Calculated properties

Task: estimate the GGA-PBEsol result for Sn2Au3Sb2 (space group C2/m).
Answer: frequency of the lowest Γ-point optical mode (negative values denote imaginary frequencies) 30.58 cm^-1

Task: estimate the GGA-PBEsol result for AlZnCu4 (space group C2/m).
Answer: frequency of the lowest Γ-point optical mode (negative values denote imaginary frequencies) 123.5 cm^-1